Simulation summary

Compound	Symmetry	Case	Functional	Result
Mn2CrCo6Ge3	C2/m, no. 12	-	r2SCAN	net spin moment 1.17 μB/atom
Ni8Sb	I4/mmm	(001) surface, 7.2 Å film	r2SCAN	computed band gap 0.00 eV
Ba4Zn3Ge	Pmm2, no. 25	point defect Al_Ge, 1 in 4	LDA	D(E) averaged from about 0.4 eV below to about 0.4 eV above EF 0.820 states/eV per atom
YAgAl4Ge2(11-20) slab	R-3m, no. 166	4.2 Å film	PBEsol	E_vac − EF 4.25 eV